DFT results

compound & space group & system & functional & result \\
\hline
ordered In0.25Al0.75P & I-42m & - & DFT-HSE06 & theoretical width of the largest electronic gap close to EF 2.360 eV; theoretical highest occupied to lowest unoccupied eigenvalue gap 2.360 eV \\
PtCu3 & Pm-3m & (111) surface, 6.5 Å film & PET-MAD-S 1.6 (machine-learned potential) & γ_surf 1.7 J m⁻² \\